Calculations on tetragonal YMo₂Ga₂ [I4/mmm, no. 139] with r2SCAN meta-GGA yield an unscreened plasma frequency of 4.44 eV, an RMS Fermi velocity of 6.99 ×10⁵ m/s, a product of electrical resistivity ρ and carrier mean free path λ of 18.7 ×10⁻¹⁶ Ω m², an ωp,min of 2.97 eV, a largest principal plasma frequency of 5.01 eV and a resistivity × MFP along the best axis of 15.2 ×10⁻¹⁶ Ω m².